DFT results

When [VCl(OH)<sub>3</sub>(H<sub>2</sub>O)]⁻(aq) (trigonal bipyramidal, triplet) is calculated with B3LYP-D4/C-PCM with no outer waters, the harmonic frequency of the highest-energy normal mode is 3821 cm⁻¹.

We ran B3LYP-D4/C-PCM with no outer waters on aqueous-phase [Y(C<sub>6</sub>H<sub>4</sub>O<sub>2</sub>)(H<sub>2</sub>O)<sub>7</sub>]+ (capped square antiprismatic, singlet, ligand bound by 2 phenolic O; ligand, in any protonation state: catecholate) and found that its harmonic frequency of the highest-energy normal mode is 3842 cm⁻¹.

When [NbOF(OH)<sub>4</sub>]²⁻(aq) (octahedral coordination, spin singlet) is calculated with B3LYP-D4/C-PCM with no outer waters, the harmonic frequency of the highest-energy normal mode is 3819 cm⁻¹.

When the dication [HfCl(OH)(H<sub>2</sub>O)<sub>6</sub>]²⁺ in water (DD-8 geometry, singlet) is calculated with B3LYP-D4/C-PCM with no outer waters, the harmonic frequency of the highest-energy normal mode is 3819 cm⁻¹.